Task: estimate the PET-OMat-S (machine-learned potential) result for Sc₃CoMn₂ (P4/mmm, No. 123).
Answer: bulk elastic modulus 57 GPa

Q: What does SevenNet-0 (machine-learned potential) give for Ba₂SrZr₃O₉ (Pmm2, No. 25)?
A: The bulk elastic modulus is 147 GPa.

In the lab, HfO2 (PbCl2 type, Pnma) shows a bulk modulus of 340 GPa.
Task: estimate the r2SCAN result for rutile HfO₂.
Answer: bulk elastic modulus 235 GPa

Q: What does MACE-MPA-0 (machine-learned potential) give for Lu₂CuO₄ (I4/mmm, No. 139)?
A: The bulk elastic modulus is 160 GPa.

Q: What does PET-OMat-S (machine-learned potential) give for Pd₆Cu₂Zn (Fmmm, No. 69)?
A: The bulk elastic modulus is 153 GPa.

Q: What does r2SCAN give for Nb₃W₂Mo₄ (P3̄m1, No. 164)?
A: The bulk elastic modulus is 252 GPa.

Task: estimate the MACE-MPA-0 (machine-learned potential) result for Pb₂IrBiO₆ (R3̄, No. 148).
Answer: bulk elastic modulus 90 GPa

Q: What does r2SCAN give for SrCu4Ge3 (P4/mmm)?
A: The bulk elastic modulus is 91 GPa.